First-principles data

## amorphous ternary oxide containing gallium and zinc in a mole ratio of 1 to 5, Zn atom (neighbours O at 1.90, 1.95 and 2.09 Å; H at 1.64 Å; nearest metal Zn at 2.92 Å; 1.64 Å from the defect) at an O vacancy holding one H (charge +1; as H on metal; the missing O was bonded to 5 Zn; nearest metals Zn at 1.9 Å, Zn at 2.3 Å, Zn at 2.3 Å, Zn at 2.4 Å and Zn at 2.7 Å)
DFT (r2SCAN) results
remark: not checked against measurements; a learned potential made the glass; without the cell's charged background, about 0.2 eV higher per unit of positive charge; with the core hole its sign may differ
Zn 1s BE shift (initial state only) vs. mean Zn BE of the defect-free film: 0.57 eV
change in the atom's initial-state Zn 1s binding energy on introducing the defect: 0.39 eV

## C atom in an interstitial position near the boundary between nitrided SiO2 and 4H-SiC polar faces, 0.6 Å into the amorphous SiO2 from interface 2, the C face, (000-1), of 4H-SiC against nitrided SiO2, bonded to 2 C at charge +2, bonded to 1 C + 3 Si at charge -2
hybrid DFT (HSE06) results
remark: one site in one model; its depth differs with its charge; this method missed its lab check
C-13 isotropic hyperfine constant (A_iso) on the maximum-spin atom, charge state -1: 56.2 MHz

## GaN, nearest-neighbor Va_N–S_N pair, in its lowest form at each charge
DFT (r2SCAN) results
remark: not checked against measurements
relaxation volume in charge state 0: 11.0 Å3
slope of the defect formation energy versus biaxial strain in the (001) plane (tensile positive) for charge state 0: -129 meV/%
rate of change of the formation energy with uniaxial-stress tensile strain along [100], q = 0, lowest value over orientations: -89 meV/%
dE_f/dε for uniaxial stress ∥ [100] (ε > 0 in tension, q = 0, max. over orientations): 47 meV/%

## h-BN, nearest-neighbor Si_B–Mg_B pair, at the measured lattice, charge +1, spin 1/2, about C1 symmetry, nucleus: N with 2 B at 1.43 to 1.44 Å and 1 Mg at 2.00 Å, with the most spin
hybrid DFT (HSE06) results
isotropic ¹⁴N hfcc: 45.0 MHz
¹⁴N dipolar HFCC A_dip (A∥ = A_iso + 2A_dip): 35.1 MHz
e²Qq/h (¹⁴N): 4.16 MHz
ηQ: 0.45
integrated spin magnetization in the atom's Voronoi volume: 0.680 electrons
s contribution to the site's PAW-sphere spin magnetisation: 0.025 electrons

## H interstitial near the o-HfO2(100)/a-SiO2 interface, 6.4 Å into the amorphous SiO2 from interface 1, bonded to 1 O at charge +1, bonded to 1 Si at charge -1, Fermi level at the VBM of orthorhombic HfO2, against H2 molecules
hybrid DFT (HSE06) results
remark: one site in one model; its depth differs with its charge; not checked against measurements
formation energy for a defect charge of -1: 6.02 eV

## CO adsorbed on bare amorphous Al2O3, coverage 0.90 per nm², intact
r²SCAN+rVV10 results
remark: one small patch, and a learned potential made the glass
shortest C(adsorbate)-Al(surface) bond length: 2.14 Å
largest C-O bond length change, adsorbed minus free molecule: -0.004 Å

## clean Ge(111)-2×2 with adatoms, reaction PH2C(CH3)3(g) → PH2* + C(CH3)3* (dissociative adsorption; PH2 goes to the Ge rest atom and C(CH3)3 to the Ge adatom) at an adatom and the nearest rest atom (bare Ge and bare Ge), 1.66 nm² cell
r²SCAN+rVV10 results
remark: other bonds change too
bond distance of the new P-Ge bond in the product state: 2.35 Å
bond distance of the new C-Ge bond in the product state: 2.03 Å

## a single Mg adatom at an A step (with a square microfacet) of Pt(111)
transition-state theory on r²SCAN+rVV10 with PBEsol's prefactor results
remark: this method missed its lab check on barriers; the slab's magnetism may be an artefact
k_edge per path for hopping along the step foot (T = 25 °C): 260000 s⁻¹
k_edge per path for hopping along the step foot (T = 100 °C): 7.8e+06 s⁻¹
k_edge per path for hopping along the step foot (T = 250 °C): 3.8e+08 s⁻¹
k_edge per path for hopping along the step foot (T = 400 °C): 3.3e+09 s⁻¹

## wurtzite Al0.67Sc0.33N(0001) capacitor with short-circuited Mo(110) electrodes, 8 cation planes thick, ordered alloy with zigzag chains of the rarer cation, bcc Mo strained to fit the film, single domain, with 1/3 O added for each outermost cation at its top interface, polarized toward the top interface
PBEsol on r²SCAN+rVV10 geometries results
remark: not checked against measurements; an interface reacted
shift in the top-electrode electron injection barrier, referenced to the stoichiometric interface: -0.18 eV

## hydroxylated hexagonal La2O3(0001), with 10.0 OH per nm², C atom (in C12H29N3Ta; bonded to 2 H, N and C; 2.4 Å above the adsorbate-free surface's top heavy atom; one of 3 alike) of the adsorbed product of the step O-H* + Ta(NtBu)(NEt2)3 → O-Ta(NtBu)(NEt2)2* + HNEt2, coverage 0.83 per nm²
r²SCAN ΔSCF on r²SCAN+rVV10 geometries results
remark: not checked against measurements; one of several forms of this termination; the surface is metastable, as it has a lower form; the product may have lower forms; a little less sure, as it converged slowly
core-level C 1s binding-energy shift (relative to C bonded to 2 H, N and C in gaseous Ta(NtBu)(NEt2)3, a mean over 6 such atoms): -1.39 eV
final-state (screening) part of the C 1s shift (relative to C bonded to 2 H, N and C in gaseous Ta(NtBu)(NEt2)3, a mean over 6 such atoms): -0.90 eV

## cation-codoped polar orthorhombic HfO2 containing La (6.25% of cation sites) and Ta (6.25% of cation sites), clamped to the polar phase's (001) plane at -2% biaxial strain, in its own lowest orientation, one quasi-random Hf28La2Ta2O64 cell
DFT (PBEsol) results
remark: not checked against measurements
total energy relative to the ferroelectric orthorhombic (Pca2_1) film: -22.0 meV per formula unit

## a-In–Ga–Zn–O with cation ratio In:Ga:Zn = 3:2:1, O atom (bonded to 1 In and 2 Ga; 3.74 Å from the defect) at interstitial H (charge -1; as H on metal; nearest metals Zn at 1.7 Å, In at 2.0 Å, Ga at 3.0 Å, In at 3.3 Å and Zn at 3.4 Å)
DFT (r2SCAN) results
remark: not checked against measurements; a learned potential made the glass; usually not the lowest form at this charge; includes a lasting rearrangement of the glass; without the cell's charged background, about 0.2 eV higher per unit of positive charge; with the core hole its sign may differ
O 1s BE shift (initial state only) vs. mean O BE of the defect-free film: 0.52 eV
change in the atom's initial-state O 1s binding energy on introducing the defect: 0.37 eV

## Mo (space group Im-3m, no. 229), interstitial-substitutional C-F pair, with F replacing Mo and displaced from the ideal lattice site,, 108-site supercell, 2.62 Å apart, sharing no host neighbours, C beside 5 Mo, F beside 4 Mo
PBEsol on rescaled r²SCAN geometries results
remark: not checked against measurements; may include binding to the vacancy beside F; the interaction reaches far, so further shells and periodic images may matter
pair binding energy (positive when binding is favorable): 0.244 eV

## (101) surface of α-cristobalite SiO2 with 4.9 Q³ silanols/nm², band of the antisymmetric C-H stretch of CH3 bonded to C (4 modes per cell) at the reacting site after the step O-SiMe3* + SiH2(NEt2)2 → O-SiH2(NEt2)* + SiMe3(NEt2) (earlier: SiMe3(NMe2) binds at O-H and loses NMe2 as HNMe2), 1.6 nm² cell
rev-vdW-DF2 results
remark: not checked against measurements; the product may have lower forms
infrared band strength per cell for out-of-plane polarisation: 22 km/mol

## reconstructed hydroxylated tetragonal SrTiO3(001) with SrO termination, μ2-OH bridging two Sr plus lattice OH, after substitution of 0.8 OH/nm² by F, 1.21 nm² cell
HSE06//r²SCAN+rVV10 results
change in vacuum level on surface modification, aligned to the potential in the slab interior: 0.28 eV

## surface reaction Al(CH3)2Cl(ad) → Al(CH3)Cl(ad) + CH3(ad) on Al-terminated Al3Ta(110) after deposition of 17.2 Al atoms/nm², 1.4 nm² cell
harmonic transition-state theory on rev-vdW-DF2 results
remark: this method missed its lab check on clean surfaces' barriers; may be too fast, as any rise to the separated fragments isn't counted
log₁₀ of the forward rate constant kf (s⁻¹) at 200 °C: 8.1
log₁₀ of the forward rate constant kf (s⁻¹) at 300 °C: 8.7
log₁₀ of the forward rate constant kf (s⁻¹) at 400 °C: 9.2
log10 of the reaction probability per gas-surface collision at 300 °C: -0.6

## Si2Cl6/Si-terminated TaSi2(10-12) with an Br precoverage of 6.5 nm⁻², 1.53 nm² cell
RPBE//rev-vdW-DF2 results
remark: the same calculation in rev-vdW-DF2 missed its lab check on clean surfaces
adsorption energy ΔE_ads (exothermic negative): 0.35 eV
change in adsorption energy relative to the clean surface (positive = weaker binding): -0.07 eV

## slab model of the monoclinic ZrO2 (-111) surface (P21/c, free-standing, 6 cation layers), bare, doped with 1 Ba for Zr and 1 O vacancy per 44 Å² cell, dopants in the outermost cation layer
PBEsol on r²SCAN+rVV10 geometries results
remark: not checked against measurements
ΔE_sol per Ba, B1 BaO → m-ZrO2: -1.136 eV per Ba
dopant-induced shift in the vacuum-level step ΔE_vac (dopant side minus far side): -1.70 eV

## decomposition of adsorbed MoCl5 to adsorbed MoCl4 and adsorbed Cl on silicon-terminated tetragonal MoSi2(112) with 6.5 preadsorbed chlorine atoms per square nanometer, 1.24 nm² cell
optB88-vdW//rev-vdW-DF2 results
remark: the same calculation in rev-vdW-DF2 missed its lab check on clean surfaces' barriers; the surface itself rearranges; the layer rearranges into a higher form than its reference, and a lower one may exist; an adsorbed state may be short-lived; the barrier may be far too high, as the path may not begin at the reactant's lowest pose; the saddle has no imaginary mode on a rigid slab; may include a further rebuilding of the surface; the saddle is mainly another motion than the bond's breaking; further bonds break past the saddle
intrinsic activation energy of the surface step, from the adsorbed reactant: 1.82 eV

## Ti2CN (space group I4_1/amd, no. 141), Sb_Ti defect, an ordered alloy
RPBE on r²SCAN geometries results
remark: not checked against measurements
defect formation energy of dissolved Sb, chemical potentials fixed by bulk Sb and bulk Ti: 7.17 eV

## H2O on Ru(0001) with 1.3 dmpd nm⁻² preadsorbed, 1.59 nm² cell, dmpd: 2,4-dimethylpentadienyl
optB88-vdW//rev-vdW-DF2 results
remark: the same calculation in rev-vdW-DF2 missed its lab check on clean surfaces
adsorption energy ΔE_ads (exothermic negative): -0.53 eV

## interstitial O near the interface of SiO2 on Si0.5Ge0.5(001) strained to Si, 0.8 Å into the Si0.5Ge0.5 from interface 2, bonded to 2 Si at charge 0, bonded to 2 Si at charge -2
DFT (r2SCAN) results
remark: one site in one model; the defect moves or rebonds away from this site; not converged with the cell's size; its depth differs with its charge; the same calculation in HSE06 missed its lab check
effective correlation energy U (negative for negative-U behavior), charge state -1: -2.13 eV

## hydroxylated m-HfO2(-111) (2.3 terminal OH and 2.3 μ-OH per nm²), band of the antisymmetric Hf-O stretch of O bonded to C and two Hf (mixed with the symmetric Hf-O stretch of OH bonded to two Hf; one mode per cell) at the reacting site after the step O-H* + Hf(OMe)4 → O-Hf(OMe)3* + MeOH, 1.3 nm² cell
DFT (PBEsol) results
remark: such values missed their lab check in r2SCAN+rVV10; the product may have lower forms; less sure, as it couples to atoms that were held
harmonic frequency: 473 cm⁻¹

## InGaZnO4 (space group P2/m), W on In's site next to a vacancy of Zn, with its cations ordered, on the In site with 6 O neighbours at a mean 2.19 Å, net spin 0 μB at charge +1 and 1 μB at charge 0
DFT (r2SCAN) results
remark: one charge would lose its carrier to a band; such energies were too low in their lab check
vertical photoionization energy for electron emission from charge state 0: 0.60 eV
photon energy of vertical emission on hole capture at charge 0, if radiative: 1.19 eV